Computed values

Rb1 S2 Sc1 (P$\bar{3}$m1) / HSE06 / calculated band gap: 2.89 eV
zircon-type ScVO$_4$ (I4$_1$/amd), external pressure of 2 GPa / HSE06 / lowest optical phonon at the zone centre (negative if imaginary): 108.9 cm⁻¹
Au2 Rh1 Sc1 (P4/mmm), under uniaxial strain of -1.5% in the [110] direction / LDA / volume: 15.7 Å³/atom
Al2 Ga1 N3 (P$\bar{3}$m1), external pressure of 12 GPa / r2SCAN / lowest optical phonon at the zone centre (negative if imaginary): 194.5 cm⁻¹ / mean lattice thermal conductivity at 300 K: 34.48 W/(m K) / lattice thermal conductivity across the c axis at 300 K: 36.37 W/(m K) / lattice thermal conductivity along the c axis at 300 K: 30.70 W/(m K) / mean lattice thermal conductivity at 300 K with a single isotope of each element: 34.84 W/(m K)